Calculated properties

Crystal; Space group; System; Theory; Remark; Result
Al3 Cu2; P-3m1; unsupported Ø 0.86 nm nanowire with [0001] axial orientation, made, 20 atoms/cell, cell formula Al12Cu8, 300 K, I ∥ wire axis; RPBE on rescaled r2SCAN geometries; "not checked against measurements; very sensitive to the Fermi level"; "ballistic conductance 2.41 G₀; ballistic conductance per cross-sectional area 0.309 ×10¹⁵ S/m²; ratio to the bulk's ballistic conductance per area 0.504; ratio to the bulk's conductivity (at the same constant relaxation time) 0.332"
rutile SnO2; P42/mnm; W on Sn's site, charge +1, spin 1/2, about D2h symmetry; hybrid DFT (HSE06); sensitive to the k-mesh; "net spin on all the O atoms 0.17 electrons; net spin on all the Sn atoms 0.07 electrons; net spin on all the W atoms 0.76 electrons"
reactant complex of the gas-phase ligand exchange Mo((CH3)3CN)2(N(CH3)2)2 + Al(CH3)3 → Mo((CH3)3CN)2(N(CH3)2)(CH3) + Al(N(CH3)2)(CH3)2; -; in the singlet electronic state; ωB97X-D3(BJ); -; "Al-N distance (bond that the reaction forms) 2.04 Å; Al-N Mayer bond order (bond that the reaction forms) 0.41"
bare monoclinic ZrO2(-111); -; "O atom (in ClOS; bonded to S, and to Zr of the surface) of reacted SOCl2 (split into ClOS (on O and Zr) and Cl (on Zr)), coverage 0.75 per nm²"; r2SCAN+rVV10; other products may be lower; "bond length O-S 1.46 Å; bond length O-Zr (to the surface) 2.43 Å; height above the adsorbate-free surface's top heavy atom 1.0 Å"
amorphous MgAl2O4; -; one triplet O2 molecule, at one cell's lowest site, centred 2.22 Å from the nearest atom of the undisturbed glass, closest contact O to O 2.44 Å; r2SCAN+rVV10; "not checked against measurements; a learned potential made the glass; the search can miss sites where the gas takes an electron or reacts"; "solution energy (from the free gas, negative if bound) 1.31 eV; zero-point correction to the solution energy 0.06 eV"
HI(ads) on CH2CHCHCH2-precovered Ru(0001) with a CH2CHCHCH2 areal density of 2.0 × 10^14 cm⁻²; -; slab cell with a surface area of 1.02 nm²; rev-vdW-DF2; this method missed its lab check on clean surfaces; adsorption energy (negative if bound) -0.71 eV
Al3 Zr1; I4/mmm; freestanding (110) thin film (t = 0.71 nm), D0₂₃-type film of 5 atomic planes, Al termination on both sides, T = 300 K, I ∥ [1-1-1]; RPBE on rescaled r2SCAN geometries; not checked against measurements; "ballistic conductance per width (Fermi level shifted by -0.2 eV) 4.82 G₀/nm; ballistic conductance per width (Fermi level shifted by -0.1 eV) 4.79 G₀/nm; ballistic conductance per width (Fermi level shifted by +0.1 eV) 3.74 G₀/nm; ballistic conductance per width (Fermi level shifted by +0.2 eV) 3.03 G₀/nm"
pre-reactive complex for the protonolysis reaction Ta(OH)Br4 + H2O → Ta(OH)2Br3 + HBr in the gas phase; -; in the singlet electronic state; ωB97X-D3(BJ); -; "Ta-Br distance (bond that the reaction breaks) 2.49 Å; Ta-Br Mayer bond order (bond that the reaction breaks) 1.04; H-O distance (bond that the reaction breaks) 0.97 Å; H-O Mayer bond order (bond that the reaction breaks) 0.94; Ta-O distance (bond that the reaction forms) 2.29 Å; Ta-O Mayer bond order (bond that the reaction forms) 0.41"
β-Ga2O3; C2/m; Li–F defect pair (LiGa–FO), charge 0, spin 1/2, on the Ga site with 4 O at a mean 1.84 Å and the O site with 3 Ga at a mean 1.91 Å, about C1 symmetry, nucleus: Ga with 4 O at 1.82 to 1.89 Å, 1.89 Å from the atom with the most spin; hybrid DFT (HSE06); the isotropic part lacks core polarization; "principal ⁶⁹Ga hyperfine value (smallest in size) -78.5 MHz; principal ⁶⁹Ga hyperfine value (middle in size) -81.4 MHz; principal ⁶⁹Ga hyperfine value (largest in size) -83.8 MHz"
Mg1 O1; -; substitutional Zn impurity at the Mg site (ZnMg), total magnetic moment 1 μB for q = +1 and 0 μB for q = 0; DFT (r2SCAN); "one charge would lose its carrier to a band; this method missed its lab check"; "transition level above valence band (+1/0) -0.14 eV; transition level below conduction band (+1/0) 5.83 eV"
N1 V1; P-6m2; Fe diffusion by exchange with a vacancy, at a V lattice site with a paired V vacancy, rich limits bounded by the pure elements or by spontaneously forming vacancies, no competing compounds included; DFT (r2SCAN); "this method missed its lab check; diffusion in real samples may be far faster"; "activation energy of diffusion with equilibrium vacancies (V-rich) 6.80 eV; activation energy of diffusion with equilibrium vacancies (N-rich) 4.09 eV"
tetragonal GeO2; -; H–Ga defect pair (H_{i}–Ga_{Ge}), lowest-energy configuration for each charge state; hybrid DFT (HSE06); not checked against measurements; "lowest principal value of the elastic dipole (positive if it expands the crystal) (charge 0) 4.5 eV; middle principal value of the elastic dipole (positive if it expands the crystal) (charge 0) 8.3 eV; highest principal value of the elastic dipole (positive if it expands the crystal) (charge 0) 11.5 eV"
As1 Ga1; -; Pt in an interstitial position (Pt_{i}), charge +1, spin 1/2, about C1 symmetry, nucleus: Ga with 3 As at 2.40 to 2.57 Å and 1 Pt at 2.43 Å, 3.0 Å from the atom with the most spin; r2SCAN on HSE06 geometries; "the isotropic part lacks core polarization; in a test radical the isotropic part was over 25% off the all-electron value"; "isotropic ⁶⁹Ga hyperfine coupling a 61.1 MHz; axial ⁶⁹Ga hyperfine coupling b (A∥ = a + 2b) 5.46 MHz"
1T-HfS2; -; substitutional Ag impurity at the Hf site (AgHf); hybrid DFT (HSE06); -; "distance from the Ag atom to its nearest neighbour, S (charge 0) 2.45 Å; displacement of the Ag atom from the lattice site (charge 0) 0.00 Å; distance from the Ag atom to its nearest neighbour, S (charge -1) 2.43 Å; displacement of the Ag atom from the lattice site (charge -1) 0.00 Å; distance from the Ag atom to its nearest neighbour, S (charge -2) 2.56 Å; displacement of the Ag atom from the lattice site (charge -2) 0.00 Å"
α-cristobalite SiO2(101) with 4.9 single silanols per nm²; -; "C atom (in C5H14OSbSeSi; bonded to 3 H and C) of the adsorbed product of the step O-Sb(OEt)2* + Se(SiMe3)2 → O-Sb(OEt)(Se(SiMe3))* + SiMe3(OEt) (earlier: Sb(OEt)3 binds at O-H and loses OEt as EtOH), coverage 0.61 per nm²"; r2SCAN on r2SCAN+rVV10 geometries; "the product may have lower forms; less sure, as electrons probably drifted into a level that the hole pulls down"; "Bader charge of C (with the core hole, counting its charge) -1.12 e; adsorbate's gain of Bader electrons with the core hole (which overstates the charge transfer) 0.06"
non-crystalline In-Ga oxide of metal composition In:Ga = 2:1; -; "O atom (bonded to 3 In and 1 Ga; 3.28 Å from the defect) at interstitial H (charge -1; as a hydroxyl; nearest metals In at 2.1 Å, In at 2.4 Å, In at 2.4 Å, In at 2.7 Å and In at 2.8 Å)"; LAK on r2SCAN geometries; "such values missed their lab check; a learned potential made the glass; the structure isn't a minimum in HSE06; it may ionize in a larger cell; metals trap two of the electrons, and in HSE06 such forms are almost never as stable as charge +1"; quadrupole coupling C_Q of ¹⁷O -1.76 MHz
reaction Ta((CH3)3CN)(N(CH3)2)* → Ta(N(CH3)2)* + (CH3)3CN* on Al-terminated Al3Ta(110) precovered with 17.2 Al per nm²; -; slab cell with a surface area of 1.4 nm²; r2SCAN+rVV10//rev-vdW-DF2; "the same calculation in rev-vdW-DF2 missed its lab check on clean surfaces' barriers; the barrier may be too high, as the path starts above the reactants' lowest state; the saddle has no imaginary mode on a rigid slab; the surface itself rearranges; a lower path, on which other bonds change too, may exist"; energy of the transition state less that on the clean surface, both relative to the gas -0.25 eV
V2AlC; P63/mmc; Sc migration by the vacancy mechanism, on Al's site, paired with a vacancy of Al; PBEsol on r2SCAN geometries; "not checked against measurements; an upper bound; activation energies built on it missed their lab check"; "migration barrier (within the (001) plane) 0.88 eV; top of the highest hop in which the guest moves (above the lowest guest-vacancy pair) 0.68 eV"
substitutional N on an O site with added F near the amorphous SiO2/amorphous InGaZnO4 interface; -; 3.0 Å from interface 1 on the amorphous InGaZnO4 side; TASK; "one site in one model; a metastable level in HSE06; the glass itself may hold the carrier; includes a wider rearrangement of the stack; an unsure charge correction; its depth differs with its charge; the same calculation in HSE06 missed its lab check"; "transition level above valence band of amorphous InGaZnO4 (+6/+5) 0.68 eV; transition level above valence band of amorphous InGaZnO4 (+2/+1) 1.76 eV"
AlN (10-10) surface, NH2:Al = 1:1 and H:N = 1:1 in the top layer, NH2 on Al and H on N; -; "reaction N-AlEt2* + NH2 → N-AlEt(NH2)* + Et (ligand's substitution by a radical; following N-H* + AlEt3 → N-AlEt2* + C2H6; the grafted Al is bonded to one N and one NH2 of the surface), in-plane supercell area 0.93 nm²"; r2SCAN+rVV10; not checked against measurements; reaction energy (from the separated reactants to the separated products) -1.62 eV
bare Co(0001); -; ordered monolayer of the alcohol C12H26O (R-OH → RO* + ½ H2, R = dodecyl), 3.81 molecules per nm², 1 per cell; r2SCAN+rVV10 on rev-vdW-DF2 geometries; not checked against measurements; "reaction energy per molecule (from the uncoated surface and the gas, negative if favourable) -1.81 eV; work function of the uncoated surface 5.12 eV"
amorphous In-Ga-Zn oxide (In:Ga:Zn = 1:3:6); -; "O atom (bonded to 1 Ga and 3 Zn; 2.56 Å from the defect) at an O vacancy holding one H (charge -1; as H on metal; the missing O was bonded to 4 Zn; nearest metals Zn at 1.6 Å, Zn at 1.8 Å, Zn at 1.8 Å, Zn at 2.3 Å and Zn at 3.1 Å)"; DFT (r2SCAN); "such values missed their lab check; a learned potential made the glass; metals trap two of the electrons, and in HSE06 such forms are almost never as stable as charge +1"; "quadrupole coupling C_Q of ¹⁷O -3.51 MHz; field-gradient asymmetry η 0.09"
the reaction H2* + Cl* → HCl* + H* on Al-terminated RuAl(100) precovered with 5.6 Cl per nm²; -; 1.07 nm² cell; harmonic transition-state theory on RPBE//rev-vdW-DF2; "an adsorbed state may be short-lived; the search may have missed a lower arrangement of the layer"; log10 of the backward rate constant in s⁻¹ (300 °C, per site at unit coverages) 8.0
Ge; -; S–In defect pair (SGe–InGe), lowest-energy configuration for each charge state; DFT (r2SCAN); -; "transition level above valence band (+1/0) 0.23 eV; pressure coefficient of the transition level's height above the valence band (+1/0) 19 meV/GPa; pressure coefficient of the transition level's depth below the conduction band (+1/0) 28 meV/GPa"
gas-phase ligand exchange Rh(C2H4)2(acac) + SiH3N(CH3)2 → Rh(N(CH3)2)(C2H4)2 + SiH3OC(CH3)(CHC(CH3)(O)); -; acac: acetylacetonate; ωB97X-D3(BJ); -; "Rh-N distance (new bond in the first product) 1.92 Å; Rh-N Mayer bond order (new bond in the first product) 0.73; Hirshfeld charge on the Rh in the first product 0.37 e"
V on Si's site with added H near the interface of nitrided SiO2 on the polar faces of 4H-SiC; -; nitrided SiO2/4H-SiC interface 1 (Si face, (0001)), 3.1 Å into the 4H-SiC; HISS; "one site in one model; not checked against measurements"; "transition level above valence band of 4H-SiC (+2/+1) 0.60 eV; transition level above valence band of 4H-SiC (+1/0) 1.30 eV; transition level above valence band of 4H-SiC (0/-1) 2.91 eV; transition level above valence band of 4H-SiC (-1/-2) 2.46 eV"
antipolar o-HfO2 (Pbca) with 6.25% Gd cation substitution compensated by 1.56% vacancies on the O sublattice; -; polar-phase (001) in-plane lattice, ε_∥ = +3%, this phase in its lowest-energy epitaxial orientation, single quasirandom Hf30Gd2O63 supercell; DFT (LDA); "not checked against measurements; 4f levels left out"; computed band gap (counting any defect levels) 3.81 eV
non-crystalline In-Zn oxide of metal composition In:Zn = 1:2; -; O atom (bonded to 1 In and 3 Zn at 1.94 to 2.19 Å), non-defective cell, melt-quench realization 6; HSE06 on r2SCAN geometries; "such values missed their lab check; a learned potential made the glass"; quadrupole coupling C_Q of ¹⁷O 2.77 MHz
AlH(CH3)2 adsorbed on Al-terminated θ-CuAl2(001) precovered with 2.2 dmap per nm²; -; 1.83 nm² cell, dmap: 1-dimethylamino-2-propoxide; r2SCAN+rVV10//rev-vdW-DF2; "the same calculation in rev-vdW-DF2 missed its lab check on clean surfaces; the layer rearranges into a higher form than its reference, and a lower one may exist"; adsorption energy (negative if bound) -1.48 eV
C; Fd-3m; As on C's site next to Be on C's site, charge +1, atom: Be with 6 C at 1.64 to 1.95 Å and 1 As at 1.97 Å, part of the defect; r2SCAN ΔSCF; "such values missed their lab check, which had only other elements; one k-point can split like atoms by about 0.3 eV; functionals differ on Be's initial-state shifts"; "initial-state part of the Be 1s shift (relative to Be on C's site at charge -2) 7.97 eV; final-state (screening) part of the Be 1s shift (relative to Be on C's site at charge -2) -0.08 eV"
initially bare Mo(100), then modified (added N: 7.6 per nm²); -; recoil ejection of Mo from the surface, kick along the outward normal to the Mo atom, which has 9 Mo-Mo and 4 Mo-N bonds to the surface and lies 0.35 Å below the highest atom, 0.79 nm² cell at 0 K, one trajectory after a recoil of 7.991 eV; r2SCAN molecular dynamics; -; "rise of the Mo (at 155.66 fs) 3.52 Å; rise of the Mo (at 197.76 fs) 4.01 Å"
CHCCHCC adsorbed on the mixed aluminum/cobalt-terminated (110) face of CoAl already covered with 5.5 AlCl species per square nanometer; -; slab cell with a surface area of 0.91 nm²; RPBE//rev-vdW-DF2; "the same calculation in rev-vdW-DF2 missed its lab check on clean surfaces; an adsorbed state may be short-lived"; "formation energy (against CH4(g) and H2(g)) 9.27 eV; change in adsorption energy from the clean surface (positive if weaker) 1.69 eV"